Sr4GeS5 (I4)
functional: r2SCAN+rVV10
electrons per atom (filled shells, Ge 4s): 1.9
band centre from the valence band top (filled shells, Ge 4s): -5.90 eV
electrons per atom (filled shells, Ge 4p): 1.8
electrons per atom (filled shells, S 3p): 5.3
band centre from the valence band top (filled shells, S 3p): -1.60 eV

Mg$_5$Pd$_4$Au (P4/mmm)
functional: r2SCAN
electrons per atom (filled shells, Pd 4d): 9.7
band centre from the Fermi level (filled shells, Pd 4d): -3.24 eV
electrons per atom (filled shells, Au 5d): 9.8
band centre from the Fermi level (filled shells, Au 5d): -5.09 eV